First-principles data

[r2SCAN] rhombohedral SrZn3Sb3 in R-3, No. 148, neutral V_Sr, 28-atom supercell: mean radial displacement of the defect's first coordination shell (positive outward) = -0.111 angstrom, maximum host-atom displacement = 0.113 angstrom
[v2-sregTM] tetragonal LaYAgAl in P4mm, No. 99, (110)-oriented surface, thickness t = 5.0 Å: DOS within ~0.2 eV of EF = 1.260 states/eV per atom
[r2SCAN] monoclinic PbSnSSe in Cm, No. 8, (010)-oriented surface, thickness t = 12.6 Å: EA = 3.4 eV
[PBEsol] eta-Ta2N3 in Pnma, No. 62: DOS within ~0.4 eV of EF = 0.280 states/eV per atom
[PBEsol] tetragonal Sc4Ru3Si in P4/mmm, No. 123, (110)-oriented surface, thickness t = 9.1 Å: E_surf = 2.0 J/m²
[LDA] hexagonal Hf4AuGeN2 in P-6m2, No. 187, (11-20)-oriented surface, thickness t = 4.8 Å: DOS within ~0.2 eV of EF = 0.648 states/eV per atom
[PBEsol] tetragonal RuNi6Zn in P4/mmm, No. 123, neutral V_Zn, 32-atom supercell: DOS within ~0.4 eV of EF = 1.481 states/eV per atom, spin polarization around the Fermi energy = -3.74 %, net spin magnetization integrated over the cell = 2.934 μB, largest atomic spin magnetic moment = 0.165 μB
[r2SCAN] Sr3NiAg in C2/m: minimum distance between any two atoms = 2.248 angstrom